Computed values

Formula & Space group & Case & Functional & Surface energy per unit area [J/m2] \\
\hline
In3La2Rh4 & Cmce, orthorhombic & (041) surface plane & r²SCAN & 1.23 \\